DFT results

Formula  System  Functional  Remark  ε(0/-2) − E$_{VBM}$, a-In$_3$GaZn$_2$O$_8$ [eV]  Trap depth below the conduction band of amorphous In$_3$GaZn$_2$O$_8$, 0/-2 transition [eV]  ε(0/-2) − E$_{VBM}$, a-HfO$_2$ [eV]  Trap depth below the conduction band of amorphous HfO$_2$, 0/-2 transition [eV]
oxygen interstitial close to the amorphous HfO$_2$/amorphous In$_3$GaZn$_2$O$_8$ interface  0.4 Å into the amorphous In3GaZn2O8 from interface 1, bonded to 1 Hf + 1 O + 2 Zn at charge 0, bonded to 2 In + 2 Zn at charge -2  HSE06  one site in one model; the glass itself may hold the carrier; not converged with the cell's size; this method missed its lab check  1.50  0.76  1.91  3.65